First-principles data

| crystal | symmetry | system | theory | remark | result |
|---|---|---|---|---|---|
| zinc-blende cadmium sulfide | F-43m | Gd_{Cd}, with the pure elements as reservoirs | rev-vdW-DF2 with HSE06 band edges | the guest's 4f shell is frozen; not checked against measurements | defect formation energy at mid-gap -3.06 eV; equilibrium charge state for a mid-gap Fermi level 1 e |
| Ga7AlAs8 | F-43m | Mn_{Al}, an ordered alloy, with the pure elements as reservoirs | DFT-HSE06 | a hybrid suits this metal reservoir poorly; not checked against measurements | defect formation energy at mid-gap 0.35 eV; equilibrium charge state for a mid-gap Fermi level -1 e; formation energy (charge 0, Fermi level at VBM) 0.82 eV; formation energy (charge -1, Fermi level at VBM) 1.09 eV |
| Aurivillius-phase strontium bismuth tantalate | Cmc2_1 | Ir_{Ta}, with the pure elements as reservoirs | rev-vdW-DF2 with HSE06 band edges | not checked against measurements | defect formation energy at mid-gap 8.36 eV; equilibrium charge state for a mid-gap Fermi level 0.00 e |
| rhombohedral lanthanum aluminate | R-3c | Cl_{i}, with the pure elements as reservoirs | DFT-HSE06 | a lower state may be missing; the guest may have taken a host atom's site; not checked against measurements | defect formation energy at mid-gap 6.37 eV; equilibrium charge state for a mid-gap Fermi level 1 e; formation energy (charge +2, Fermi level at VBM) 3.21 eV; formation energy (charge +1, Fermi level at VBM) 3.63 eV |